Within r2SCAN+rVV10, Mn₂CrTiTe₆ (space group R3) is found to have a chromium site moment of 3.34 μ_B and a titanium site moment of 0.75 μ_B.
Sr₄NiSb₃O₁₂ (space group Im3̄m) was studied in r2SCAN+U, where its nickel site moment equals 1.68 μ_B.
NiPtO₂ (space group R3̄m) was studied in r2SCAN+U, where its nickel site moment equals 1.39 μ_B, its platinum site moment equals -0.19 μ_B and its oxygen site moment equals -0.07 μ_B.
Within r2SCAN, Nb₆PtGa (space group Pm3̄) is found to have a niobium site moment of 0.09 μ_B and a platinum site moment of 0.09 μ_B.
Within r2SCAN+U, Sr3CrV2O9 (space group P-3m1) is found to have a chromium site moment of 2.28 μ_B and a vanadium site moment of -0.40 μ_B.
Within r2SCAN, NaPdAlF₆ (space group P3̄1c) is found to have a palladium site moment of 1.43 μ_B and a fluorine site moment of 0.07 μ_B.
Within r2SCAN+U, Na₂CrH₂F₈ (space group C2/m) is found to have a chromium site moment of 1.63 μ_B.
Within r2SCAN, CuPdRh2O6 (space group Cmmm) is found to have a copper site moment of 0.64 μ_B, a palladium site moment of 0.11 μ_B and a rhodium site moment of 0.34 μ_B.